First-principles data

compound  symmetry  functional  mean distance from the Te site to its first shell of neighbours [Å]
InGaTe<sub>3</sub>  #12  PBEsol  2.844
Cd<sub>3</sub>Te<sub>3</sub>O<sub>10</sub>  #4  PBEsol  1.903
MnPTe3  C2/m  rev-vdW-DF2  2.589
gallium sesquitelluride (Ga<sub>2</sub>Te<sub>3</sub>)  #9  PBE  2.678